DFT results

Calculations on VMnC₂ (Amm2) with r²SCAN (remark: doubtful) yield a DOS within ~0.2 eV of EF of 0.538 states/eV per atom, an avg. Fermi velocity vF of 3.318 10⁵ m/s, a spin polarization near EF of -10.72 % and a maximum atom-resolved spin moment of 2.539 μB.
With DFT-LDA, we obtain for VZrN₂ (P3̄m1) (-1.5% biaxial strain in the (0001) plane) a DOS within ~0.2 eV of EF of 0.659 states/eV per atom and an avg. Fermi velocity vF of 3.337 10⁵ m/s.
With GFN1-xTB (tight binding), we obtain for Ge₂Si (I4/mmm) a DOS within ~0.2 eV of EF of 0.442 states/eV per atom, an avg. Fermi velocity vF of 9.318 10⁵ m/s and a relative energy E_rel (reference: Cmcm structure) of 498.2 meV atom⁻¹.
Calculations on AlTiBi₂O₆ (Fm3̄m) (at 3 GPa) with r²SCAN (remark: doubtful) yield a DOS within ~0.2 eV of EF of 0.337 states/eV per atom.
With GGA-PBEsol, we obtain for a 2D sheet of MoZrS₄ a DOS within ~0.2 eV of EF of 0.574 states/eV per atom.
Calculations on MoW (Ama2) (+1.2% biaxial strain in the (010) plane) with GGA-PBEsol yield a DOS within ~0.2 eV of EF of 0.512 states/eV per atom, an E_strained − E_unstrained of 6.181 meV atom⁻¹ and a half-trace of the in-plane stress tensor (compression negative) of 5.345 GPa.
Calculations on Ni₃CoGeSi (P3m1) with GGA-PBEsol yield a DOS within ~0.2 eV of EF of 0.574 states/eV per atom, an unscreened plasma energy averaged over polarisation directions of 4.641 eV, an intraband plasma energy for polarisation parallel to the basal plane of 5.257 eV, an unscreened plasma frequency along c of 3.057 eV, a ρ × λ (directional average) of 10.60 10⁻¹⁶ Ω m² and a resistivity–mean free path product in the basal plane of 8.557 10⁻¹⁶ Ω m².
Calculations on AgCoY₂ (P4/mmm) (on the lattice of Ca2CoAg) with r²SCAN yield a DOS within ~0.2 eV of EF of 0.622 states/eV per atom, an avg. Fermi velocity vF of 5.158 10⁵ m/s, a spin polarization near EF of 15.05 % and a maximum atom-resolved spin moment of 1.480 μB.
With r²SCAN, we obtain for TaZrN₂ (P3̄m1) a DOS within ~0.2 eV of EF of 0.402 states/eV per atom and an avg. Fermi velocity vF of 5.107 10⁵ m/s.
With r²SCAN, we obtain for fluorite-type scandium dihydride a DOS within ~0.2 eV of EF of 0.224 states/eV per atom and an avg. Fermi velocity vF of 5.919 10⁵ m/s.
With WC, we obtain for Au₃Ge (Fm3̄m) (on the lattice of Au3Cd) a DOS within ~0.2 eV of EF of 0.214 states/eV per atom and an avg. Fermi velocity vF of 10.76 10⁵ m/s.
Calculations on CdPbTe₂ (R3̄m) (+2.4% uniaxial strain along [0001]) with DFT-LDA yield a DOS within ~0.2 eV of EF of 0.158 states/eV per atom, an avg. Fermi velocity vF of 5.257 10⁵ m/s, an E_strained − E_unstrained of 2.311 meV atom⁻¹ and a uniaxial normal stress (compression negative) of 1.084 GPa.